{"compound": "tetragonal Al5 Co1 Y1", "space_group": "P4/mmm, no. 123", "system": "keeping the ScCoAl5 lattice", "method": "AM05", "density of states within about 0.2 eV of the Fermi energy [states/eV per atom]": 0.266}
{"compound": "hexagonal Cu1 Sn1 Zr1", "space_group": "P63mc, no. 186", "method": "MGGAC", "density of states within about 0.2 eV of the Fermi energy [states/eV per atom]": 0.360}